## surface obtained by adding 4.8 F atoms per nm² to bare Mo(110), recoil ejection of MoF2 from the surface, kick along the outward normal to the group MoF2 as a whole with ligands that it shared with its neighbours, which has 10 Mo-Mo and 4 F-Mo bonds to the surface and whose Mo lies 1.37 Å below the highest atom, 0.84 nm² cell at 0 K
DFT-r2SCAN results
mean length of its Mo-Mo bonds to the surface (before the kick): 2.91 Å
mean length of its F-Mo bonds to the surface (before the kick): 2.22 Å
mean Mo-F bond length within the group (before the kick): 2.31 Å
total Bader charge of the group (before the kick): -1.10 e
Bader charge of the kicked Mo (before the kick): 0.34 e
mean Bader charge of the Mo bonded to it (before the kick): 0.13 e